Calculated properties

fcc Cu(111)/bcc Mo(110)/fcc Cu(111) trilayer with a spacer 4 atomic planes thick, stacking sequence from the bottom, 10:8:10 surface-cell match, coherency strain at most 1.1%, relative azimuthal rotation of close-packed rows between neighbours 6° then 6°, untwinned leads of identical orientation by PBEsol (remark: the same calculation in r2SCAN missed its lab check; an idealized interface) => adhesion energy between the molybdenum layer and the upper copper 3.83 J m⁻²
D023 Al3Zr(114) / 7 atomic planes of N-terminated rock-salt TiN(111) / D023 Al3Zr(114) junction, layer sequence from the bottom, lattice-matched with 1:8:1 surface cells, maximum strain of 3.6%, close-packed rows unrotated, leads aligned with each other by RPBE (remark: the same calculation in r2SCAN missed its lab check; an idealized interface) => adhesive work between TiN and the Al$_3$Zr above it 3.35 J m⁻²
fcc Ir(111) / 7 atomic planes of Ta-terminated WC-type TaN(0001) / fcc Ir(111) junction, layers given from bottom to top, coincidence supercell of 16:13:16 surface cells, strain ≤ 1.8%, close-packed directions rotated by 14° then 14° from one crystal to the next, leads in twin orientation by RPBE (remark: the same calculation in r2SCAN missed its lab check; an idealized interface) => interface work of adhesion, TaN/top Ir 5.21 J m⁻²
the CsCl-type RhAl(110) / 7 atomic planes of Ti-terminated rock-salt TiN(111) / CsCl-type RhAl(110) junction, listed from the bottom up, matched at 6:10:6 surface cells, strained by up to 1.7%, each crystal's close-packed rows turned from the last one's by 19° then 19° by r2SCAN (remark: this method missed its lab check; an idealized interface) => adhesive work between TiN and the RhAl above it 3.84 J m⁻²
hcp Ru(0001) / C2/m Al8Mo3(010) junction, stack order bottom → top, 14:1 coincidence-lattice match, strained by at most 2.4%, twist angle 9° between consecutive crystals' close-packed rows by r2SCAN (remark: this method missed its lab check; an idealized interface; it has moments that may be an artifact) => W$_{ad}$ of the Ru/Al$_8$Mo$_3$ interface with Ru below 4.14 J m⁻²
molybdenum–rhodium interface formed by joining the bcc Mo(110) and fcc Rh(111) surfaces, stack order bottom → top, 9:11 coincidence-lattice match, strained by at most 2.2%, twist angle 5° between consecutive crystals' close-packed rows by r2SCAN (remark: this method missed its lab check; an idealized interface; it has moments that may be an artifact) => work of adhesion between the lower Mo and the upper Rh 5.11 J m⁻²
the hcp Ru(0001) / fcc Rh(111) junction, listed from the bottom up, strained by up to 0.3%, each crystal's close-packed rows turned from the last one's by 22° by r2SCAN (remark: this method missed its lab check; an idealized interface; it has moments that may be an artifact) => work of adhesion between the lower Ru and the upper Rh 4.55 J m⁻²
structure consisting of two bcc Mo(110) leads separated by 7 monolayers of bcc W(110), layers bottom-up, max. strain 0.4%, close-packed directions parallel by PBEsol (remark: the same calculation in r2SCAN missed its lab check; an idealized interface) => adhesion energy between the tungsten layer and the upper molybdenum 6.70 J m⁻²